[rev-vdW-DF2//r2SCAN+rVV10] H-terminated Si(100)-(2×1), one H per dimer atom, etch step (*Si)2(*SiH)SiH + HBr(g) → (*Si)2SiHBr + *SiH2 (HBr breaking the Si-Si dimer bond), in-plane supercell area: 1.18 nm2 (remark: r2SCAN+rVV10 missed its lab check on barriers): activation barrier (from the adsorbed state) = 1.05 eV, transition-state energy (relative to the separated reactants) = 0.92 eV, reverse barrier = 1.84 eV, overall barrier (largest rise from any state to a later one) = 1.05 eV
[HSE06-D3(BJ)//r2SCAN+rVV10] amorphous SiO2 with 4.1 OH/nm², reaction nPrCOOH → C4H7O2* + H* (by O-H scission, opening one of the surface's Si-O bonds; nPrCOOH = butanoic acid), 1.45 nm² periodic slab model (remark: r2SCAN+rVV10 missed its lab check on barriers; one patch of a glass that a learned potential made; the slab has a lower form): activation barrier (from the adsorbed state) = 1.26 eV, transition-state energy (relative to the separated reactants) = -0.10 eV
[HSE06-D3(BJ)//r2SCAN+rVV10] β-Si3N4(0001) surface with 6.0 NH2/nm² and 6.0 NH/nm², reaction N-H* + AlMe2Cl → N-AlMeCl* + CH4 (first ligand exchange), 1.50 nm² simulation cell (remark: r2SCAN+rVV10 missed its lab check on barriers): activation barrier (from the adsorbed state) = 1.45 eV, transition-state energy (relative to the separated reactants) = -0.45 eV, reverse barrier (from the adsorbed products) = 1.16 eV
[RPBE//r2SCAN+rVV10] Si0.5Ge0.5(100)-(2×1), with one H on each dimer atom, etch step (*Si)2(*SiH)GeH + H2O(g) → (*Si)(*SiH)GeH(OH) + *SiH (H2O breaking the Ge-Si back bond), site with one Ge atom initially bonded to one H (1.54 Å) and three Si (2.40, 2.41, 2.44 Å), 1.22 nm² surface cell (remark: r2SCAN+rVV10 missed its lab check on barriers; one random arrangement of the alloy): activation barrier (from the adsorbed state) = 1.79 eV, transition-state energy (relative to the separated reactants) = 1.91 eV, reverse barrier = 0.92 eV, overall barrier (largest rise from any state to a later one) = 1.91 eV
[RPBE//r2SCAN+rVV10] bare TiN(100), reaction Hf(NMe2)4 → Hf(NMe2)3* + NMe2* (Hf(NMe2)4 = tetrakis(dimethylamido)hafnium), 1.16 nm² cell (remark: r2SCAN+rVV10 missed its lab check on barriers; crowded by its periodic images): activation barrier (from the adsorbed state) = 1.39 eV, transition-state energy (relative to the separated reactants) = 2.07 eV